When a 6-layer stack of WS2 in AbA CaC BcB CaC AbA BcB stacking (sites lettered from the bottom, anions in capitals) is calculated with rev-vdW-DF2 with spin-orbit coupling (remark: not checked against measurements), the layer-resolved VBM weight (layer 6, numbered bottom to top) is 14 %, the conduction band minimum at 0.53 of the way along Γ–K relative to the top vacuum level is -4.539 eV, the CBM weight on layer 1 from the bottom is 5 %, the CBM weight on layer 2 from the bottom is 21 %, the CBM weight on layer 3 from the bottom is 42 % and the CBM weight on layer 4 from the bottom is 24 %.